- TaMoS$_2$Se$_2$ [No. 156], under an applied pressure of 1.5 GPa: PBE+D3(BJ) length of lattice vector a 3.274 Å, c 12.13 Å, theoretical density 7.358 g/cm3, average nearest-neighbor distance 2.470 Å, minimum first-shell coordination distance d$_{min}$ of S 2.413 Å, longest S bond length in the first coordination shell 2.442 Å
- NbSnO$_4$ [No. 65], under an applied pressure of 9 GPa: vdW-DF2 density of states within about 0.2 eV of the Fermi energy 0.277 states/eV per atom
- ordered W$_{0.8}$Mo$_{0.2}$ [No. 166], (0001)-plane biaxial strain: +2%, cell clamped out of plane: DFT-PBEsol calculated band gap E$_g$ 0.0 eV
- HfReS$_2$Se$_2$ [No. 187]: rev-vdW-DF2 density of states within about 0.2 eV of the Fermi energy 0.423 states/eV per atom